Simulation summary

With PBE0, we obtain for Sc₂CH₂ (space group I4̄m2) a theoretical band gap of 2.27 eV.
Calculations on As₂CCa₃Ti (space group P6̄m2) (pressure: 4 GPa) with optB88-vdW (remark: not the ground state) yield a magnetic moment of 0.16 μB per atom.
Calculations on Mo₂W₅ (space group Fmmm) ([010] axis strained uniaxially by +3.6%) with rev-vdW-DF2 yield a density of states within about 0.2 eV of the Fermi level of 0.551 states/eV per atom.
Calculations on Ag₃AsSe₃ (space group R3c) (biaxially strained by +1.5% in the (0001) plane) with PBE+D3 yield a theoretical smallest direct gap of 0.850 eV.
Calculations on Y4P2Se3 (space group P-6m2) with r2SCAN yield a volume of 27.1 Å³ per atom.
With WC, we obtain for Mo₃N₄W (space group P6₃mc) (remark: doubtful: it includes the strain energy of another functional's geometry) a formation energy of -0.79 eV per atom.
Calculations on a two-dimensional crystal of vanadium(III) oxychloride (biaxial in-plane strain ε = -2%) with HSE06 yield a largest spin moment on one atom of 1.878 μB.
With PBEsol, we obtain for N₃TaW₂ (space group R32) a density of states within about 0.2 eV of the Fermi level of 0.440 states/eV per atom.